First-principles data

* NH₂/NH-terminated amorphous Si₃N₄ (4.3 NH₂/nm², 4.3 NH/nm²), reaction W(CO)6 → W(CO)5* + CO, A = 1.16 nm², P = 10 Pa: transition-state theory on ωB97M-V//r2SCAN+rVV10 (remark: r2SCAN+rVV10 missed its lab check on sticking probabilities; its edge-sharing tetrahedra may be unusually reactive; one patch of a glass that a learned potential made; the slab has a lower form; with estimated vibrations) log10 of the net rate per site in s⁻¹, ignoring competing reactions (150 °C) -10.5, log10 of the net rate per site in s⁻¹, ignoring competing reactions (250 °C) -8.7, log10 of the net rate per site in s⁻¹, ignoring competing reactions (350 °C) -7.4, log10 of the net rate per site in s⁻¹, ignoring competing reactions (450 °C) -6.4
* amorphous SiO₂ with 4.1×10¹⁴ OH/cm², reaction O-H* + RuO4 → O-RuO3(OH)* at a full inhibitor layer of pivalic acid (bound by tBuCOOH + OH* → C5H9O2* + H2O; 2.8 per nm²), A = 1.45 nm², P = 10 Pa: transition-state theory on rev-vdW-DF2//r2SCAN+rVV10 (remark: not checked against measurements; one patch of a glass that a learned potential made; the product can fall back, so it assumes a further step that takes 1 s; the slab has a lower form; with estimated vibrations) log10 of the net rate per site in s⁻¹, ignoring competing reactions (150 °C) -22.1, log10 of the net rate per site in s⁻¹, ignoring competing reactions (250 °C) -20.2, log10 of the net rate per site in s⁻¹, ignoring competing reactions (350 °C) -18.9
* Cu(111) (clean surface), reaction HfCp2Cl2 → Hf(C5H5)2Cl* + Cl* (HfCp2Cl2 = dichlorobis(cyclopentadienyl)hafnium) at a full inhibitor layer of acetylacetone (enol) (bound by Hacac → C5H7O2* + ½ H2; 2.7 per nm²), less one molecule per cell,, A = 1.48 nm², P = 10 Pa: transition-state theory on optB88-vdW//r2SCAN+rVV10 (remark: not checked against measurements; a lower path may exist; the inhibitors move aside, over an unknown barrier; the product can fall back, so it assumes a further step that takes 1 s; with estimated vibrations) log10 of the net rate per site in s⁻¹, ignoring competing reactions (150 °C) -9.5, log10 of the net rate per site in s⁻¹, ignoring competing reactions (250 °C) -10.2, log10 of the net rate per site in s⁻¹, ignoring competing reactions (350 °C) -10.7
* amorphous HfO2 with 6.7 OH per nm², reaction [C4H9S]* + MoO2Cl2 → Cl* + [C4H9S]MoO2Cl at a full inhibitor layer of butanethiol (bound by BuSH + OH* → C4H9S* + H2O; 3.3 per nm²), 1.19 nm² cell, gas at 10 Pa: transition-state theory on r2SCAN+rVV10 (remark: not checked against measurements; from a constrained structure, not a true saddle; in the adsorbed product the ligand only bridges to the surface; one patch of a glass that a learned potential made; the constraint may raise the top; the products lie above the transition state; the separated products may be too high; with estimated vibrations) log10 of the net rate per site in s⁻¹, ignoring competing reactions (250 °C) 4.2, log10 of the net rate per site in s⁻¹, ignoring competing reactions (400 °C) 3.7, log10 of the net rate per site in s⁻¹, ignoring competing reactions (550 °C) 3.0
* W(110) (clean surface), reaction HfCp2Me2 → Hf(C5H5)2Me* + Me* (HfCp2Me2 = bis(cyclopentadienyl)dimethylhafnium) at a full inhibitor layer of ethanol (bound by EtOH → C2H5O* + ½ H2; 6.7 per nm²), A = 1.48 nm², P = 10 Pa: transition-state theory on optB88-vdW//r2SCAN+rVV10 (remark: not checked against measurements; a product has no bond to the surface, and might desorb; its electronic state is in doubt; the inhibitors move aside, over an unknown barrier; with estimated vibrations) log10 of the net rate per site in s⁻¹, ignoring competing reactions (150 °C) -37.3, log10 of the net rate per site in s⁻¹, ignoring competing reactions (250 °C) -30.9, log10 of the net rate per site in s⁻¹, ignoring competing reactions (350 °C) -26.6
* clean (100) surface of TiN, reaction [C2H6N]* + Ru(tmm)(CO)3 → [C2H6N]Ru(tmm)(CO)2* + CO (Ru(tmm)(CO)3 = tricarbonyl(trimethylenemethane)ruthenium) at a full inhibitor layer of bis(dimethylamino)dimethylsilane (bound by SiMe2(NMe2)2 → SiC4H12N* + C2H6N*; 1.1 per nm²), A = 1.78 nm², P = 10 Pa: transition-state theory on rev-vdW-DF2//r2SCAN+rVV10 (remark: not checked against measurements; its electronic state is in doubt; other bonds change too; with estimated vibrations) log10 of the net rate per site in s⁻¹, ignoring competing reactions (150 °C) -20.1, log10 of the net rate per site in s⁻¹, ignoring competing reactions (250 °C) -16.2, log10 of the net rate per site in s⁻¹, ignoring competing reactions (350 °C) -13.5
* bare Ru(0001), reaction Ru(EtCp)2 → C14H17Ru* + H* (by C-H scission; Ru(EtCp)2 = bis(ethylcyclopentadienyl)ruthenium) at a full inhibitor layer of methanethiol (bound by MeSH → CH3S* + ½ H2; 6.3 per nm²), 1.57 nm² cell, gas at 10 Pa: transition-state theory on r2SCAN+rVV10 (remark: not checked against measurements; a spectator ligand has slipped on or left its metal; assumes that the H is carried off; the inhibitors move aside, over an unknown barrier; with estimated vibrations) log10 of the net rate per site in s⁻¹, ignoring competing reactions (150 °C) -30.8, log10 of the net rate per site in s⁻¹, ignoring competing reactions (250 °C) -25.2, log10 of the net rate per site in s⁻¹, ignoring competing reactions (350 °C) -21.4
* amorphous Al₂O₃ with 7.2×10¹⁴ OH/cm², reaction OH* + MeSO3H → O3SMe* + H2O (MeSO3H = methanesulfonic acid), A = 1.11 nm², P = 10 Pa: transition-state theory on ωB97M-V//r2SCAN+rVV10 (remark: r2SCAN+rVV10 missed its lab check on sticking probabilities; an upper limit; no saddle was found; one patch of a glass that a learned potential made; the slab has a lower form; with estimated vibrations) log10 of the net rate per site in s⁻¹, ignoring competing reactions (150 °C) 4.4, log10 of the net rate per site in s⁻¹, ignoring competing reactions (250 °C) 4.4, log10 of the net rate per site in s⁻¹, ignoring competing reactions (350 °C) 4.3, log10 of the net rate per site in s⁻¹, ignoring competing reactions (450 °C) 4.3